Computed values

CsSnBi intermetallic [P6_3mc], (11-20) slab, 9.2 Å thick layer by PET-OMat-S (machine-learned potential) → specific surface energy 0.2 J/m²